First-principles data

[PBEsol] monoclinic RbCN, under 0.5 GPa pressure: elastic Debye temperature = 155.2 K
[r2SCAN] Y2Co3RuGe4 in P-4m2: elastic Debye temperature = 402.1 K
[r2SCAN] Rb2GeBr4 in I4/mmm: elastic Debye temperature = 149.8 K
[r2SCAN] Pd2Sn in Cmc21: elastic Debye temperature = 236.8 K
[PET-OMat-S (machine-learned potential)] Ru5Sn2Si in I4/mmm (remark: doubtful: it relaxed to a cell whose proportions differ from the given one's by over 8%): elastic Debye temperature = 325.2 K
[HSE06] Hf3Zr2In3 in Immm: elastic Debye temperature = 264.8 K
[PBEsol] CdBe2ZnS4 in P3m1: elastic Debye temperature = 387.9 K
[r2SCAN] Sr2BiI in R-3m: elastic Debye temperature = 155.2 K
[PBEsol] InAl4AsSb4 in I-4, under 1 GPa pressure: elastic Debye temperature = 272.4 K
[PBEsol] Zr3Pt2NiSi3 in P3m1, on the lattice of Ti3Pt2NiSi3: elastic Debye temperature = 409.1 K
[PBEsol] La4WAs2Te in P2/m: elastic Debye temperature = 219.1 K
[PBEsol] CN in Pnnm: elastic Debye temperature = 1744 K